Computed values

BaSrCa2O4 [Cmmm]; HSE06; enthalpy of formation: -2.70 eV atom⁻¹
Ta2CrCo3 [R-3m, #166]; HSE06; atomic volume: 12.5 Å^3/atom
InGa5P4As2 [P3m1, #156], in the InAl5P4As2 lattice; r2SCAN; average distance from each atom to its closest neighbor: 2.405 Å; average nearest-neighbor distance at the 4-coordinate Ga site: 2.411 Å
AgPtPd2 [P4/mmm], on the lattice of MgPtPd2; LDA; calculated band-gap energy: 0.00 eV
HfZrGe2Sb2 [Imma]; r2SCAN; atomic volume: 20.9 Å^3/atom
Zr3N4 [C2/m, #12]; PBEsol; enthalpy of formation: -1.71 eV atom⁻¹
Cd2Zn3S2Se3 [Imm2, #44]; PBEsol; K0: 64 GPa
Pd4GeSi [P4/mmm]; PBEsol; single-crystal elastic constant C33: 214.5 GPa; single-crystal elastic constant C44: 42.34 GPa; Drude ħω_p (rms average over x, y and z): 6.685 eV; bare in-plane plasma frequency ωp,ab: 5.629 eV; bare c-axis plasma frequency ωp,c: 8.407 eV; (ρλ)_avg over directions: 11.08 10⁻¹⁶ Ω m²